Formula, Symmetry, Case, Theory, Remark, Result
delafossite YCuO2, "R-3m, no. 166", (0001)-plane biaxial strain: +2%, DFT (r2SCAN), -, energy relative to the unstrained structure 7.038 meV atom⁻¹; average in-plane stress (tensile positive) 3.780 GPa
Y4SnSbS2, "P2/m, no. 10", "under biaxial strain of -2.4% in the (010) plane, other dimensions fixed", MACE-MPA-0 (machine-learned potential), -, energy relative to the unstrained structure 14.43 meV atom⁻¹; average in-plane stress (tensile positive) -3.981 GPa
GaIn4As2Sb3, I-4m2, "+3% uniaxial strain along [100], other dimensions held", DFT (PBEsol), -, "energy relative to the unstrained structure 6.782 meV atom⁻¹; σ (uniaxial, tension positive) 2.310 GPa"
moganite (SiO2), C2/c, -3% uniaxial strain along [100], DFT (PBEsol), -, "energy relative to the unstrained structure 3.100 meV atom⁻¹; σ (uniaxial, tension positive) -2.202 GPa"
Mn2FeCo4Ni5, "Pmm2, no. 25", (001)-plane biaxial strain: +3%, MEAM (force field), -, energy relative to the unstrained structure 13.88 meV atom⁻¹; average in-plane stress (tensile positive) 6.263 GPa
Ag7Cu, "R-3m, no. 166", (0001)-plane biaxial strain: -2%, DFT (r2SCAN), doubtful, energy relative to the unstrained structure 8.295 meV atom⁻¹
barium indate, "Ima2, no. 46", "ε_[010] = +1%, uniaxial", SevenNet-0+D3(BJ) (machine-learned potential), -, "energy relative to the unstrained structure 0.476 meV atom⁻¹; σ (uniaxial, tension positive) 0.869 GPa"
molybdenum antimonide, "Im-3m, no. 229", "ε_[001] = -2%, uniaxial", PET-OMat-S (machine-learned potential), -, "energy relative to the unstrained structure 3.790 meV atom⁻¹; σ (uniaxial, tension positive) -2.655 GPa"
laitakarite (Bi4Se3), -, "uniaxially strained by +2.4% along [0001], zero transverse strain", rVV10, -, "energy relative to the unstrained structure 2.403 meV atom⁻¹; σ (uniaxial, tension positive) 0.958 GPa"
chalcopyrite CdSnAs2, I-42d, "+3% biaxial strain in the (001) plane, other dimensions held", PET-OMat-S (machine-learned potential), -, energy relative to the unstrained structure 15.16 meV atom⁻¹; average in-plane stress (tensile positive) 2.607 GPa
H5NCl2, "Imm2, no. 44", shear strain of +5.4% between the [010] and [001] directions, PET-OMat-S+D3(BJ) (machine-learned potential), -, energy relative to the unstrained structure 0.255 meV atom⁻¹; shear stress τ 0.113 GPa
Ni4Ru3Al, "Pmmm, no. 47", "under biaxial strain of +1.5% in the (001) plane, other dimensions fixed", PET-OMAD-S (machine-learned potential), -, energy relative to the unstrained structure 8.417 meV atom⁻¹; average in-plane stress (tensile positive) 7.345 GPa